Calculated properties

formula & space group & functional & shear elastic modulus [GPa] & tensile modulus [GPa] \\
\hline
Sr2Pr3As4Br & R-3m & r²SCAN+rVV10 & 35 & 85 \\
CuBe4CoO6 & R3m & r²SCAN+U & 115 & 294 \\